Computed values

PBEsol predicts that the (11-20) surface of Ba₂IrNiZn₆ (R-3m) (13.2-Å-thick slab) has a work function of 3.4 eV.

OFR2 gives Zr₈Cu₂FeNi (P422) a density of states within about 0.4 eV of the Fermi level of 1.264 states/eV per atom.

r2SCAN gives a neutral Pt-on-Au antisite (next to 5 Ag, 7 Au and 1 Pt) in PtAu8Ag6 (R-3) (30-atom cell, from the pure elements) a defect formation energy of 0.2 eV.

LDA predicts that the (11-20) surface of IrRh₂Ni₂Al₅ (R3m) (8.3-Å-thick slab) has a work function of 5.0 eV.

PBEsol predicts that FeP (C2/m) has a lattice constant a of 5.598 Å, a lattice constant b of 6.297 Å, a lattice constant c of 2.992 Å, a density of 6.477 g/cm³, a mean distance to the nearest neighbour of 2.231 Å and a mean distance from Fe to its 6 nearest neighbours of 2.265 Å. In experiments on FeP (orthorhombic, Pnma), the density is 6.07 g/cm³.

PET-OMAD-S (machine-learned potential) gives the (11-20) surface of Sr₃Bi₂ (P-3m1) (14.1-Å-thick slab) a surface energy of 0.5 J/m².

HSE06 predicts that Br substituting for Se (next to 2 Ge and 1 Sn) in a sheet of SnGeSe2 (1 in 16) (remark: doubtful: it relaxed to a cell whose proportions differ from the given one's by over 8%) has a calculated widest gap near the Fermi level of 0.774 eV and a calculated gap between filled and empty levels of 0.000 eV.

TPSS predicts that a neutral vacancy on the niobium sublattice in TiNbAl₂ (P4/mmm) (32-atom supercell) has a density of states within about 0.4 eV of the Fermi level of 0.646 states/eV per atom.

PBEsol predicts that a neutral scandium-on-zinc antisite defect in Sc₄Pd₂NiZn (R-3m) (relative to the pure elements, supercell of 32 atoms) has a defect formation energy of 1.6 eV.

r2SCAN predicts that Ca₂Pd₂In₃ (C2/m) has an energy of formation of -0.7 eV per atom.

vdW-DF2 gives a neutral Cs vacancy in CsCuZrSe3 (Cmcm) (36-atom cell, from the pure elements) (remark: doubtful: it includes the strain energy of another functional's geometry) a defect formation energy of 2.4 eV.

r2SCAN gives a germanium atom occupying a niobium lattice site in Cr3Si-type Nb₃Pt (1 of 24 replaced) a density of states within about 0.4 eV of the Fermi level of 0.917 states/eV per atom.

r²SCAN+D3(BJ) predicts that Ca₂SF₂ (P-3m1) has a volume of 17 Å³ per atom.

HSE06 predicts that VRuTe3 (R-3) has a net moment of 0.4 μB per atom.

r²SCAN+D3(BJ)-ATM+SOC predicts that a neutral S-on-Se antisite (site 2 of 5) in TiPt3S3Se5 (Cm) (24-atom cell, from the pure elements) (remark: doubtful: it includes the strain energy of another functional's geometry) has a defect formation energy of -0.2 eV.

PBEsol gives a neutral aluminum-on-hafnium antisite defect in Al₄HfZr₂C₆ (R-3m) (relative to the pure elements, supercell of 52 atoms) a defect formation energy of 4.1 eV.

HSE06 gives the (100) surface of HfNiSi3 (Cmmm) (3.9 Å film) (remark: doubtful: it includes the strain energy of another functional's geometry) a surface energy of 1.6 J/m².

r2SCAN gives a neutral Mn vacancy in Ta2Mn3Ge (R-3m) (24-atom cell, from the pure elements) a defect formation energy of 2.4 eV.

PBEsol gives Mg₃ZnC₄N₈ (R-3m) (remark: doubtful) a hole mass (harmonic mean over directions) of 0.901 m_e.

rev-vdW-DF2 predicts that a neutral rhodium-on-indium antisite defect in LaRhIn (P31m) (27-atom supercell) has a density of states within about 0.4 eV of the Fermi level of 0.720 states/eV per atom.

r²SCAN-L predicts that Ba₂Ru₃O₁₀ (P-1) has a density of states within about 0.4 eV of the Fermi level of 0.612 states/eV per atom.

HSE06 gives the (10-10) surface of CaSn₂Te₃ (P-3m1) (3.9-Å-thick slab) a mean distance to the nearest neighbour of 2.859 Å, a distance between the film's outermost nuclei of 2.124 Å and a shortest distance between two atoms of 2.760 Å.

rigid-ion Morse (force field) predicts that Mg₂Ge₃O₈ (C2/m) has a bulk modulus of 160 GPa.

HSE12s+SOC predicts that Sr₂HfS₄ (Pbam) has a calculated smallest direct gap of 2.463 eV and a hole mass (harmonic mean over directions) of 0.615 m_e.